DFT results

| compound | space group | method | Drude plasma energy ħΩ_p [eV] | root-mean-square Fermi velocity [×10⁵ m/s] | ρ·λ [×10⁻¹⁶ Ω m²] | lowest plasma frequency ωp [eV] | max. plasma freq. [eV] | resistivity scaling figure of merit ρλ for the best axis [×10⁻¹⁶ Ω m²] |
|---|---|---|---|---|---|---|---|---|
| monoclinic Y8RuAg2 | C2/m, no. 12 | r²SCAN | 1.72 | 2.15 | 37.3 | 1.51 | 1.93 | 29.0 |